PBE+D3(BJ) gives Hf3WS8 (#44) a ΔE_f of -1.27 eV/atom. MS2 gives SnCuIn2 (#225) (remark: doubtful: it includes the strain energy of another functional's geometry) a ΔE_f of 0.24 eV/atom. PBE+D3(BJ) predicts that InAgNF (#156) has a ΔE_f of 0.02 eV/atom. SevenNet-0 (machine-learned potential) gives PdNdCd (#189) a ΔE_f of -0.68 eV/atom. DFT (PBEsol) predicts that cubic double perovskite Sr2MgTeO6 has a ΔE_f of -2.38 eV/atom. revPBE predicts that Mo3C2P (R32) (remark: doubtful: it includes the strain energy of another functional's geometry) has a ΔE_f of -0.13 eV/atom. DFT-LDA gives Sb3TeSe2 (#164) (remark: doubtful: it includes the strain energy of another functional's geometry) a ΔE_f of -0.15 eV/atom. TPSS predicts that AgBSi (P63/mmc) (remark: doubtful: it includes the strain energy of another functional's geometry) has a ΔE_f of 0.38 eV/atom.